Task: estimate the r²SCAN + SOC result for Ba7TiN6 [Pbcn, no. 60].
Answer: spin splitting of the valence band 0.00 meV, k-linear spin-splitting coefficient of the valence band 0.00 eV Å, conduction-electron spin splitting 0.00 meV and SOC-induced spin-splitting parameter α (conduction band) 0.00 eV Å

Task: estimate the r²SCAN shifted to the HSE06 gap result for K2OsO4 (potassium osmate) [C2/m, no. 12].
Answer: n (λ = 589 nm, E nearly ⊥ ab) 1.86, n (λ = 589 nm, E at 9° to a) 1.92 and index of refraction at 7° to the b-axis for a wavelength of 589 nm 1.94

Q: What does r²SCAN+rVV10 give for NaNdGa4Se8 [Fddd, no. 70]?
A: The VB1–VB2 splitting is 0.00 eV.

Q: What does r²SCAN give for CuAu7Al2 [I4/mmm, no. 139]?
A: The plasma frequency ω_p is 7.32 eV, the square root of the mean-square Fermi velocity is 11.0 ×10⁵ m/s, the bulk resistivity × electron mean free path is 10.5 ×10⁻¹⁶ Ω m², the lowest plasma frequency ω_p is 7.30 eV, the maximum plasma energy ħω_p is 7.37 eV and the ρ × λ (best axis) is 10.3 ×10⁻¹⁶ Ω m².